First-principles data

According to r²SCAN + T-matrix and Boltzmann transport, Sb on Ga's site in ZnInGaO4 (R3m) (ordered model, charge +2, no free-carrier scattering, 1e20 defects/cm³, averaged over directions) (remark: this method missed its lab check on dopants that give free carriers; the defect's scattering is probably a little low; the real, disordered material conducts heat much less well) has a lattice thermal conductivity at 300 K (free paths limited by boundaries to 20 nm) of 5.09 W/(m K), a lattice thermal conductivity at 300 K (free paths limited by boundaries to 100 nm) of 8.89 W/(m K) and a lattice thermal conductivity at 300 K (free paths limited by boundaries to 1000 nm) of 15.2 W/(m K).
At the PBEsol (partly with r²SCAN force constants) + T-matrix and Boltzmann transport level, a Mo interstitial defect in zinc-blende gallium arsenide (F4̄3m, cubic) (neutral) (remark: the same calculation in r2SCAN missed its lab check; from a small supercell, whose images affect the defect strongly; the force constants are rough) shows a lattice thermal conductivity at 300 K (1e17 defects/cm³) of 35.8 W/(m K), a lattice thermal conductivity at 300 K (1e18 defects/cm³) of 35.0 W/(m K), a lattice thermal conductivity at 300 K (1e19 defects/cm³) of 30.2 W/(m K), a lattice thermal conductivity at 300 K (1e20 defects/cm³) of 18.1 W/(m K) and a lattice thermal conductivity at 300 K (1e21 defects/cm³) of 7.71 W/(m K).
At the PBEsol (partly with r²SCAN force constants) + T-matrix and Boltzmann transport level, P incorporated on the B sublattice in cubic boron arsenide (charge +1, 1 unpaired electron, no free-carrier scattering, 1e20 defects/cm³) (remark: the same calculation in r2SCAN missed its lab check on dopants that give free carriers; leaves out scattering by the defect's spin or reorientation; rough, as its electronic state depends on the k-points) shows a lattice thermal conductivity at 300 K (free paths limited by boundaries to 20 nm) of 18.0 W/(m K), a lattice thermal conductivity at 300 K (free paths limited by boundaries to 100 nm) of 45.5 W/(m K) and a lattice thermal conductivity at 300 K (free paths limited by boundaries to 1000 nm) of 82.3 W/(m K).
According to r²SCAN + T-matrix and Boltzmann transport, H incorporated on the O sublattice in monoclinic hafnium oxide (threefold O site, charge -1, H relaxed off the site, no free-carrier scattering, 1e20 defects/cm³, averaged over directions) (remark: this method missed its lab check on dopants that give free carriers; the change in the bonds probably reaches beyond the atoms calculated; the host's anharmonic force constants fit less well than usual) has a lattice thermal conductivity at 300 K (with only the defect's mass change) of 13.0 W/(m K).
According to HSE06 (partly with r²SCAN force constants) + T-matrix and Boltzmann transport, Sb incorporated on the As sublattice in ZB indium arsenide (neutral, 1e20 defects/cm³) (remark: the same calculation in r2SCAN missed its lab check) has a lattice thermal conductivity at 300 K (with only the defect's mass change) of 24.5 W/(m K) and a lattice thermal conductivity at 300 K (with only the defect's force-constant change) of 25.5 W/(m K).
According to PBEsol (partly with r²SCAN force constants) + T-matrix and Boltzmann transport, Mn incorporated on the Al sublattice in wurtzite aluminum nitride (P6₃mc, hexagonal) (neutral, 4 unpaired electrons, 1e20 defects/cm³, averaged over directions) (remark: the same calculation in r2SCAN missed its lab check; leaves out scattering by the defect's spin or reorientation; sensitive to a small gap between the defect's levels) has a lattice thermal conductivity at 300 K (with only the defect's mass change) of 211 W/(m K) and a lattice thermal conductivity at 300 K (with only the defect's force-constant change) of 146 W/(m K).
According to r²SCAN + T-matrix and Boltzmann transport, the oxygen monovacancy (V_O) in β-gallium oxide (C2/m, monoclinic) (threefold (two tetrahedral Ga neighbors) O site, neutral, 1e20 defects/cm³, averaged over directions) (remark: this method missed its lab check; a lower structure may have been missed; this charge state may not be the stable one) has a lattice thermal conductivity at 300 K (free paths limited by boundaries to 20 nm) of 5.60 W/(m K), a lattice thermal conductivity at 300 K (free paths limited by boundaries to 100 nm) of 9.01 W/(m K) and a lattice thermal conductivity at 300 K (free paths limited by boundaries to 1000 nm) of 13.7 W/(m K).
According to HSE06 (partly with r²SCAN force constants) + T-matrix and Boltzmann transport, substitutional Mo in diamond cubic silicon (Fd3̄m, cubic) (neutral, 2 unpaired electrons, 1e20 defects/cm³) (remark: the same calculation in r2SCAN missed its lab check; leaves out scattering by the defect's spin or reorientation; from a small supercell, whose images affect the defect strongly) has a lattice thermal conductivity at 300 K (free paths limited by boundaries to 20 nm) of 13.0 W/(m K), a lattice thermal conductivity at 300 K (free paths limited by boundaries to 100 nm) of 24.2 W/(m K) and a lattice thermal conductivity at 300 K (free paths limited by boundaries to 1000 nm) of 37.0 W/(m K).
According to PBEsol (partly with r²SCAN force constants) + T-matrix and Boltzmann transport, F incorporated on the C sublattice in 4H-silicon carbide (4H polytype, hexagonal (h) C site, charge +1, F relaxed off the site, no free-carrier scattering, averaged over directions) (remark: the same calculation in r2SCAN missed its lab check on dopants that give free carriers; the defect's scattering is probably a little low; from a small supercell, whose images affect the defect strongly; rough, as an atom is too loosely held to be harmonic) has a lattice thermal conductivity at 300 K (1e17 defects/cm³) of 420 W/(m K), a lattice thermal conductivity at 300 K (1e18 defects/cm³) of 388 W/(m K), a lattice thermal conductivity at 300 K (1e19 defects/cm³) of 284 W/(m K) and a lattice thermal conductivity at 300 K (1e20 defects/cm³) of 136 W/(m K).
According to PBEsol (partly with r²SCAN force constants) + T-matrix and Boltzmann transport, B incorporated on the As sublattice in zinc-blende aluminum arsenide (charge -2, no free-carrier scattering, 1e20 defects/cm³) (remark: the same calculation in r2SCAN missed its lab check on dopants that give free carriers) has a lattice thermal conductivity at 300 K (with only the defect's mass change) of 46.8 W/(m K).
At the HSE06 (partly with r²SCAN force constants) + T-matrix and Boltzmann transport level, Cd on Al's site in α-Al2O3 (R-3c) (charge -1, no free-carrier scattering, 1e20 defects/cm³, averaged over directions) (remark: the same calculation in r2SCAN missed its lab check on dopants that give free carriers; the defect's scattering is probably a little low; may not be converged in the phonon mesh) shows a lattice thermal conductivity at 300 K (free paths limited by boundaries to 20 nm) of 10.6 W/(m K), a lattice thermal conductivity at 300 K (free paths limited by boundaries to 100 nm) of 16.0 W/(m K) and a lattice thermal conductivity at 300 K (free paths limited by boundaries to 1000 nm) of 22.3 W/(m K).
According to HSE06 (partly with r²SCAN force constants) + T-matrix and Boltzmann transport, Ti incorporated on the B sublattice in cubic boron nitride (charge +1, no free-carrier scattering, 1e20 defects/cm³) (remark: the same calculation in r2SCAN missed its lab check on dopants that give free carriers; the defect's scattering is probably a little low; from a small supercell, whose images affect the defect strongly) has a lattice thermal conductivity at 300 K (free paths limited by boundaries to 20 nm) of 56.6 W/(m K), a lattice thermal conductivity at 300 K (free paths limited by boundaries to 100 nm) of 133 W/(m K) and a lattice thermal conductivity at 300 K (free paths limited by boundaries to 1000 nm) of 221 W/(m K).